Calculated properties

formula; system; method; remark; result
a-Si3N4 surface bearing 4.3 NH2 groups and 4.3 NH groups per nm²; reaction N-H* + NiCp2 → N-Ni(C5H5)* + CpH (NiCp2 = bis(cyclopentadienyl)nickel), 1.16 nm² cell; HSE06-D3(BJ)//r²SCAN+rVV10; "r2SCAN+rVV10 missed its lab check on barriers; a lower path may exist; a spin crossing wasn't calculated; its edge-sharing tetrahedra may be unusually reactive; one patch of a glass that a learned potential made; the slab has a lower form"; "activation barrier (from the adsorbed state) 1.76 eV; transition-state energy (relative to the separated reactants) 0.99 eV"
TiN(111) capped with a complete NH layer in place of the next N layer; reaction Mo(CO)6 → Mo(CO)5* + CO, 0.93 nm² cell; optB88-vdW//r²SCAN+rVV10; "r2SCAN+rVV10 missed its lab check on barriers; a lower path may exist"; "activation barrier (from the adsorbed state) 1.22 eV; transition-state energy (relative to the separated reactants) 0.69 eV"
bare Ru(0001) surface; "reaction Ru(PhEt)(Et-chd) → Ru(PhEt)* + Et-chd* (Ru(PhEt)(Et-chd) = (1-ethyl-1,4-cyclohexadiene)(ethylbenzene)ruthenium) at a full inhibitor layer of (dimethylamino)trimethylsilane (bound by SiMe3(NMe2) → SiC5H14N* + ½ H2; 1.9 per nm²), 1.57 nm² cell"; optB88-vdW//r²SCAN+rVV10; "not checked against measurements; from a constrained structure, not a true saddle; the inhibitors move aside, over an unknown barrier"; activation barrier (from the adsorbed state) 2.88 eV
a-Al2O3 (7.2 OH/nm²); reaction O-H* + Ru(acac)2(CO)2 → O-Ru(acac)(CO)2* + Hacac (Ru(acac)2(CO)2 = bis(acetylacetonato)dicarbonylruthenium), 2.22 nm² cell; ωB97M-V//r²SCAN+rVV10; "r2SCAN+rVV10 missed its lab check on barriers; one patch of a glass that a learned potential made; the slab has a lower form"; "activation barrier (from the adsorbed state) 1.80 eV; transition-state energy (relative to the separated reactants) 0.24 eV"
a-Ta2O5 (4.7 OH/nm²); "reaction Ru(PhEt)(Et-chd) → RuC8H12* + C8H10* (and then C8H10 leaves to the gas; Ru(PhEt)(Et-chd) = (1-ethyl-1,4-cyclohexadiene)(ethylbenzene)ruthenium), 1.27 nm² cell"; HSE06-D3(BJ)//r²SCAN+rVV10; "r2SCAN+rVV10 missed its lab check on barriers; a lower path may exist; crowded by its periodic images; one patch of a glass that a learned potential made; the saddle may be that of another motion; the slab has a lower form"; "activation barrier (from the adsorbed state) 1.92 eV; transition-state energy (relative to the separated reactants) 0.22 eV"
2×1 reconstruction of the Si0.5Ge0.5 (100) surface terminated with one hydrogen per dimerized atom; reaction Ge-H* + MoOCl4 → Ge-MoOCl3* + HCl, 1.22 nm² cell; HSE06-D3(BJ)//r²SCAN+rVV10; "r2SCAN+rVV10 missed its lab check on barriers; an electron probably moves on adsorption; its electronic state is in doubt; one random arrangement of the alloy"; activation barrier (from the adsorbed state) 0.95 eV
Co native oxide surface model: wurtzite CoO(0001), 5.7 OH/nm², all bridging; "reaction O-[C6H11]* + MoCl5 → O-MoCl4* + [C6H11]Cl* at a full inhibitor layer of 3-hexyne (bound by hexyne + H* → C6H11*; 2.8 per nm²), 1.40 nm² cell"; HSE06-D3(BJ)//r²SCAN+rVV10; "not checked against measurements; a higher saddle may lie on the way; an unconfirmed saddle; its electronic state is in doubt; other bonds change too; the adsorbed precursor is ionized, so this holds only at about one per cell"; activation barrier (from the adsorbed state) 2.25 eV
disordered RuO2 layer on Ru(0001), with 3.8 OH per nm² (a model of ruthenium's native oxide); "reaction hexyne → C6H10* (in which the surface's O-H bond parts; hexyne = 3-hexyne), 1.57 nm² cell"; rev-vdW-DF2//r²SCAN+rVV10; "r2SCAN+rVV10 missed its lab check on barriers; its electronic state is in doubt; one patch of a glass that a learned potential made; the saddle covers only part of the step"; "activation barrier (from the adsorbed state) 0.78 eV; transition-state energy (relative to the separated reactants) -0.23 eV"